Simulation summary

According to DFT (PBEsol), Cu2ZnIn2Se3S2 (Cm) has an energy of formation of -0.50 eV per atom.

At the DFT-LDA level, ordered In2.5Ga0.5S4 (I-4) (-1% uniaxial deformation along [110]) shows a theoretical band gap of 0.00 eV.

According to DFT (PBEsol), K2AgSbO4 (I-4) (-1% biaxial strain parallel to (001)) (remark: without LO-TO splitting) has a top optical phonon of 665 cm⁻¹.

According to MACE-MPA-0 (machine-learned potential), MgRhCuIn (Pmmm) has a bulk modulus of 101 GPa.

According to r2SCAN meta-GGA, PdCuIn4 (P4/mmm) has a resistivity at 300 K of 6.5 μΩ cm.

At the HISS level, Ga2AlB2N5 (R3m) shows a mean electron mass of 0.40 electron masses.

According to DFT (PBEsol), Ti3NbSi2 (Cmmm) has a bulk modulus of 153 GPa.

According to r2SCAN meta-GGA, Cs2SN2 (R-3m) has an energy of formation of -0.74 eV per atom.

At the rMS-RPBEl level, B19 TiPd shows a density of states within about 0.2 eV of the Fermi level of 1.049 states/eV per atom and a mean Fermi velocity of 3.189 10⁵ m/s.

At the r2SCAN meta-GGA level, Y2Cu2Sn (Cmmm) shows a bulk modulus of 79 GPa.

At the r2SCAN meta-GGA level, Sr5EuMg2Ag4 (I4/mmm) shows a lowest optical phonon at the zone centre (negative if imaginary) of 41.32 cm⁻¹.

At the SevenNet-0+D3(BJ) (machine-learned potential) level, RbNaCdSe2 (I-4m2) shows an elastic constant C44 of 5.76 GPa, a Poisson's ratio (Hill average) of 0.316, a longitudinal speed of sound in a polycrystal of 2.832 km/s, a transverse speed of sound in a polycrystal of 1.468 km/s and an elastic Debye temperature of 160.5 K.

At the r2SCAN meta-GGA level, TiHfAu (P4/nmm) shows an energy of formation of -0.27 eV per atom.

According to r2SCAN meta-GGA, CaLaNS (R3m) has a lattice constant a of 3.854 Å, a lattice constant c of 19.36 Å, a density of 4.500 g/cm³ and a mean distance to the nearest neighbour of 2.634 Å.

According to DFT-LDA, Ge2HfN4 (R3m) has a theoretical band gap of 0.98 eV.

At the PET-OMat-S (machine-learned potential) level, CdHg3SSe2Te (Cm) shows a transverse speed of sound in a polycrystal of 1.409 km/s and an elastic Debye temperature of 150.1 K.

According to HSE06 hybrid DFT, Zn3In2O6 (R3m) has a theoretical band gap of 2.28 eV. When Zn3In2O6 (lamellar, wurtzite-type ZnO slabs interspersed with InO3 lamella, R-3m) is measured, the band gap is 2.6 eV.

At the r2SCAN meta-GGA level, SrCaCd4Se6 (C2) (remark: doubtful) shows a hole mass (harmonic mean over directions) of 0.493 m_e.

At the PET-OMAD-S (machine-learned potential) level, CaCu2Al (R-3m) shows a volume of 18.9 Å³ per atom.

At the r²SCAN+D4 level, bismuth telluroiodide (BiTeI) (P3m1) shows a volume of 39.0 Å³ per atom.

According to PET-OMAD-S (machine-learned potential), silicon carbide (SiC) (P3m1) (+1.5% uniaxial deformation along [11-20]) has an energy relative to the unstrained cell of 3.118 meV/atom and a uniaxial stress, positive in tension of 6.388 GPa.

According to HSE06 hybrid DFT, B3NP2 (Imm2) (+3.6% uniaxial deformation along [001]) has a theoretical smallest direct gap of 2.016 eV.

At the HSE06 hybrid DFT level, V2Pd8NiRu (C2/m) (+1.6% uniaxial deformation along [010]) shows a volume of 14.0 Å³ per atom.

According to r2SCAN meta-GGA, rock-salt barium telluride (Fm-3m) ((001) in-plane biaxial strain of +1.5%, no out-of-plane cell relaxation) has a mean distance to the nearest neighbour of 3.531 Å, a shortest distance from Ba to its first shell of neighbours of 3.531 Å and a longest distance from Ba to its first shell of neighbours of 3.584 Å.